First-principles data

Formula; Space group; Case; Method; Remark; Result; experiment
CsNaTe; P4/nmm; (001) surface; HSE06, as a correction to r2SCAN+rVV10; -; "ionisation energy by HSE06 3.21 eV; electron affinity by HSE06 at the most stable face 0.11 eV"; -
(100) monoclinic Ga2CdSe2S2 surface; C2, monoclinic; -; HSE06, as a correction to r2SCAN+rVV10; -; "ionisation energy by HSE06 7.31 eV; electron affinity by HSE06 at the most stable face 4.45 eV"; -
(100) rock-salt PbTe surface; Fm-3m, cubic; -; HSE06, as a correction to r2SCAN+rVV10; -; "ionisation energy by HSE06 4.89 eV; electron affinity by HSE06 at the most stable face 3.74 eV"; PbTe (Fm-3m): ionisation energy 4.9 eV (photoemission threshold), electron affinity 4.7 eV
Ca2MnO4; Cmce; (100) surface; HSE06, as a correction to r2SCAN+rVV10; -; "ionisation energy by HSE06 5.08 eV; electron affinity by HSE06 at the most stable face 2.31 eV"; -
(10-12) trigonal CaBa2O3 surface; P-3m1, trigonal; -; HSE06, as a correction to r2SCAN+rVV10; -; "ionisation energy by HSE06 4.17 eV; electron affinity by HSE06 at the most stable face 0.52 eV"; -
(11-20) wurtsalt ZrZnN2 surface; P3m1, trigonal; -; HSE06, as a correction to r2SCAN+rVV10; a learned potential puts a cut that couldn't be used 0.16 J/m² lower; "ionisation energy by HSE06 4.65 eV; electron affinity by HSE06 at the most stable face 1.37 eV"; -
(100) monoclinic ZnCu2GeTe2S2 surface; C2, monoclinic; -; HSE06, as a correction to r2SCAN+rVV10; about 0.5 eV more on a face of like energy; "ionisation energy by HSE06 5.01 eV; electron affinity by HSE06 at the most stable face 3.95 eV"; -
(110) chalcopyrite BeGeAs2 surface; -; -; HSE06, as a correction to r2SCAN+rVV10; -; "ionisation energy by HSE06 5.35 eV; electron affinity by HSE06 at the most stable face 4.07 eV"; -
(001) tetragonal NdRbTe4 surface; P4/nbm, tetragonal; -; HSE06, as a correction to r2SCAN+rVV10; 4f levels left out; "ionisation energy by HSE06 1.69 eV; electron affinity by HSE06 at the most stable face 0.91 eV"; -
alpha-Bi2O3; P21/c; (010) surface; HSE06, as a correction to r2SCAN+rVV10; -; "ionisation energy by HSE06 5.52 eV; electron affinity by HSE06 at the most stable face 2.20 eV"; -
(01-1) triclinic Bi2K4O5 surface; P-1, triclinic; -; HSE06, as a correction to r2SCAN+rVV10; -; "ionisation energy by HSE06 4.32 eV; electron affinity by HSE06 0.64 eV"; -
(010) monoclinic GaMgAgTe3 surface; Cm, monoclinic; -; HSE06, as a correction to r2SCAN+rVV10; -; "ionisation energy by HSE06 5.19 eV; electron affinity by HSE06 4.05 eV"; -